Computed values

At the PET-OMat-S (machine-learned potential) level, In3Al2P3As2 (R3m) shows a lowest optical phonon at the zone centre (negative if imaginary) of 38.61 cm⁻¹.

At the DFT (LDA) level, HgPbSe₂ (R3m, #160) shows a lowest optical phonon at the zone centre (negative if imaginary) of 17.36 cm⁻¹.

According to DFT-PBEsol, InGa2AlAs4 (Pmm2) (+0.8% biaxial strain in the (001) plane) has a lowest optical phonon at the zone centre (negative if imaginary) of 52.64 cm⁻¹.

According to PET-OMat-S (machine-learned potential), LaNi2B2C (I4/mmm) has a lowest optical phonon at the zone centre (negative if imaginary) of 152.5 cm⁻¹.

At the DFT-PBEsol level, Mg₂CaSe₃ (P-3m1, #164) shows a lowest optical phonon at the zone centre (negative if imaginary) of 85.16 cm⁻¹, a mean electronic relative permittivity of 6.440, a long-wavelength refractive index (mean over directions) of 2.538 and a birefringence (extraordinary less ordinary index) of 0.009.

At the DFT-r2SCAN level, phi-In₂Ag (I4/mcm, #140) (-1% biaxial strain parallel to (001)) shows a lowest optical phonon at the zone centre (negative if imaginary) of 46.73 cm⁻¹.

According to DFT-PBEsol, CuRuZr₄ (Cmmm, #65) has a lowest optical phonon at the zone centre (negative if imaginary) of 94.64 cm⁻¹.

According to DFT-r2SCAN, SrAg2Ga (R-3m) has a lowest optical phonon at the zone centre (negative if imaginary) of 43.16 cm⁻¹.